Calculated properties

| formula | space group | functional | remark | magnetic moment [μB per atom] |
|---|---|---|---|---|
| Mn₂WO₅ | Immm | r2SCAN+U | - | 0.0 |
| Fe₃NiGe₄ | R3 | r2SCAN | - | 0.3 |
| Cr₂OsO₆ | P4₂/mnm | r2SCAN | - | 0.0 |
| V12Fe5B2 | P4/mbm | r2SCAN | the magnetic order is undecided | 0.3 |
| ZrNbFe₄ | F4̄3m | PBEsol | the magnetic order is undecided | 0.9 |
| Ni2Pd5Te | C2/m | r2SCAN | the magnetic order is undecided | 0.0 |
| MnFeIn₂O₆ | P2₁/c | r2SCAN | - | 0.0 |
| Cs₅Bi₃Br₁₀F₄ | Fm3̄m | HSEsol | - | 0.0 |
| BaCoRuO₅ | P4₂/mmc | r2SCAN | - | 0.0 |
| HfMoO4 | C2/m | r2SCAN+U | - | 0.0 |
| SrCaAgF5 | P21/c | r2SCAN | - | 0.0 |
| LiHf₂O₃(BO₃) | P2₁/c | r2SCAN | - | 0.0 |
| MoGa₂B | Pmmm | r2SCAN | - | 0.0 |
| TiFe₂Ga₄ | I4/mmm | r2SCAN | - | 0.9 |
| Ni₂AlZr₂N₅ | R3m | r2SCAN | the magnetic order is undecided | 0.4 |
| CuZr2O5 | P212121 | r2SCAN | - | 0.0 |